Computed values

According to MACE-MPA-0 (machine-learned potential), Hf3TiCr2Ir2 in I4mm has a V/N of 16.4 Å³/atom.